DFT results

Formula  Space group  Functional  Result
ScSiGeNbO8  I-4m2  DFT-LDA  elastic constant C<sub>13</sub> 152.1 GPa; elastic constant C<sub>33</sub> 471.6 GPa; elastic constant C<sub>44</sub> 96.13 GPa; highest zone-center phonon frequency of the computed cell 1019 cm-1; Poisson's ratio (Hill) 0.316; polycrystalline longitudinal elastic wave velocity v<sub>l</sub> 8.610 km s⁻¹
InAlO3  R3c  DFT-LDA  elastic constant C<sub>13</sub> 101.8 GPa; elastic constant C<sub>33</sub> 263.8 GPa; elastic constant C<sub>44</sub> 101.0 GPa